Calculated properties

Formula; Symmetry; Theory; Result
AuTi5N4; R-3m; r2SCAN; "main component V_zz of the EFG tensor at Au -25.3 ×10²¹ V/m²; asymmetry parameter of the electric field gradient at Au 0.00; magnitude of C_Q(Au) 335 MHz; highest ν_NQR(Au) 168 MHz"
cubic In3Pt2Ca; Pn-3m; r2SCAN; "main component V_zz of the EFG tensor at Pt 25.2 ×10²¹ V/m²; asymmetry parameter of the electric field gradient at Pt 0.00"